With perturbation theory (r²SCAN), we obtain for In6MoO12 (space group R-3) (temperature: 900, bands: hse06, carriers: electrons, doping: 19) a high-frequency dielectric constant used as input to AMSET of 5.2. Calculations on ScAsTe3 (space group Pnma) (temperature: 600, bands: hse06, carriers: holes, doping: 19) with perturbation theory (r²SCAN) yield a high-frequency dielectric constant used as input to AMSET of 14.4. Calculations on Ba2SiSb2As2 (space group Fdd2) (temperature: 300, bands: hse06, carriers: electrons, doping: 19) with perturbation theory (r²SCAN) yield a high-frequency dielectric constant used as input to AMSET of 11.9. Calculations on Tl2SrPbSi2Te6 (space group P-31c) (temperature: 600, bands: hse06, carriers: electrons, doping: 19) with perturbation theory (r²SCAN) yield a high-frequency dielectric constant used as input to AMSET of 8.9. With perturbation theory (r²SCAN), we obtain for CsGaSb4 (space group Pnma) (temperature: 600, bands: hse06, carriers: electrons, doping: 19) a high-frequency dielectric constant used as input to AMSET of 10.6. With perturbation theory (r²SCAN), we obtain for In4S3 (space group Pnnm) (temperature: 300, bands: hse06, carriers: electrons, doping: 19) a high-frequency dielectric constant used as input to AMSET of 9.9. Calculations on KGaSb4 (space group Pnma) (temperature: 600, bands: hse06, carriers: holes, doping: 19) with perturbation theory (r²SCAN) yield a high-frequency dielectric constant used as input to AMSET of 11.9. Calculations on BaMg2BiSb (space group P3m1) (temperature: 300, bands: hse06, carriers: electrons, doping: 19) with perturbation theory (r²SCAN) yield a high-frequency dielectric constant used as input to AMSET of 9.6. Calculations on LiNbO3-type ZnSnO3 (space group R3c) (temperature: 300, bands: hse06, carriers: electrons, doping: 19) with perturbation theory (r²SCAN) yield a high-frequency dielectric constant used as input to AMSET of 4.3. Calculations on corundum-type In2S3 with perturbation theory (r²SCAN) yield a high-frequency dielectric constant used as input to AMSET of 7.9. With perturbation theory (r²SCAN), we obtain for ScGeSbTe4 (space group Pnma) (temperature: 900, bands: hse06, carriers: holes, doping: 19) a high-frequency dielectric constant used as input to AMSET of 18.5. With perturbation theory (r²SCAN), we obtain for MoTeSe (space group P-3m1) (temperature: 900, bands: hse06, carriers: electrons, doping: 19) a high-frequency dielectric constant used as input to AMSET of 14.4. Calculations on YCuTe2 (space group P3m1) (temperature: 900, bands: hse06, carriers: holes, doping: 19) with perturbation theory (r²SCAN) yield a high-frequency dielectric constant used as input to AMSET of 10.6. Calculations on Cd4AsP3 (space group P21) (temperature: 600, bands: hse06, carriers: holes, doping: 19) with perturbation theory (r²SCAN) yield a high-frequency dielectric constant used as input to AMSET of 14.5. Calculations on Li6SrBi2Te (space group R3m) (temperature: 600, bands: hse06, carriers: electrons, doping: 19) with perturbation theory (r²SCAN) yield a high-frequency dielectric constant used as input to AMSET of 8.5. Calculations on In4Se3 (space group Pnnm) (temperature: 600, bands: hse06, carriers: electrons, doping: 19) with perturbation theory (r²SCAN) yield a high-frequency dielectric constant used as input to AMSET of 13.0. With perturbation theory (r²SCAN), we obtain for ZnSb2 (space group P41212) (temperature: 900, bands: hse06, carriers: electrons, doping: 19) a high-frequency dielectric constant used as input to AMSET of 12.9. With perturbation theory (r²SCAN), we obtain for MgCdSe4 (space group P21/c) (temperature: 600, bands: hse06, carriers: holes, doping: 19) a high-frequency dielectric constant used as input to AMSET of 7.6.